Simulation summary

Calculations on hexagonal Sr$_{7}$H$_{12}$Br$_{2}$ (P$\bar{6}$) with DFT-r2SCAN yield a rigidity modulus of 28 GPa and a Young's modulus of elasticity of 68 GPa.
With DFT-r2SCAN, we obtain for Mo24N13 (Pm) a rigidity modulus of 149 GPa and a Young's modulus of elasticity of 387 GPa.